Computed values

According to DFT (r2SCAN), a (310)-oriented tetragonal Ta₄NbC₄ surface (I4/m) has a surface energy of 2.10 J/m².
According to DFT (r2SCAN), Cr2MnFeAl2 (P4mm) has a bulk modulus of 98 GPa.
According to r²SCAN+rVV10, tetragonal ZnIn₂SnP₄ (I4̄2m) has a shear modulus of 38 GPa and a Young's modulus of 97 GPa.
At the hybrid DFT (HSE06) level, SrPH (R3m) shows a net moment of 0.00 μB per atom.
At the DFT (r2SCAN) level, a (112̄3)-oriented Chevrel phase InMo₆S₈ surface shows a surface energy of 0.51 J/m².
At the r²SCAN, against HSE06's band edges level, silver in an interstitial position (Agᵢ) in rosiaite-type calcium metaantimonate shows a defect's donor level, below the conduction-band bottom of 0.65 eV and a defect's deepest level, from the nearer band edge of 1.47 eV.
At the DFT (r2SCAN) level, the (02-21) surface of CaTiO3 (R3c) shows a surface energy of 1.33 J/m².
According to DFT (r2SCAN), a (101̄1)-oriented trigonal Au₂InAlO₄ surface (P3̄m1) has a surface energy of 0.88 J/m².